Simulation summary

Within DFT-PBE, MgCd2ZnO4 [P3m1, No. 156] is found to have a me* of 0.12 m_e.
InB4P5 [Cm, No. 8] was studied in DFT-PBE, where its average distance from the In site to its 4 nearest neighbors equals 2.449 Å.